DFT results

B3LYP-D4/C-PCM with 12 explicit outer waters gives [Ti(C₃H₂O₄)₂(OH)(H₂O)]⁻(aq) (octahedral, singlet, ligand bound by 4 carboxyl O; ligand, in any protonation state: malonate) a Ti–O(ligand carboxyl) bond distance (mean) of 1.980 Å, a mean Ti–OH bond distance of 1.780 Å, a Ti–water bond distance (avg.) of 2.068 Å, a number of solute–outer water hydrogen bonds with the solute as donor of 3 and a count of accepted hydrogen bonds from outer-sphere water of 7.